NaBa3SbO6 (#167) was studied in HSE06 hybrid DFT, where its magnetization M equals 0.00 μB per atom.